When a Ga atom (bonded to 5 O; 3.74 Å from the defect) at an O vacancy holding one H (charge -1; as H on metal; the missing O was bonded to 2 In and 2 Zn; nearest metals Zn at 1.9 Å, In at 2.0 Å, In at 2.5 Å, Zn at 2.8 Å and In at 3.5 Å) in InGaZnO4 (amorphous, quench rate = 270 K/ps) is calculated with r²SCAN (remark: such values missed their lab check; a learned potential made the glass; metals trap two of the electrons, and in HSE06 such forms are almost never as stable as charge +1; includes a lasting rearrangement of the glass), the gallium-71 quadrupolar coupling C_Q is -23.9 MHz and the electric field gradient asymmetry parameter is 0.12.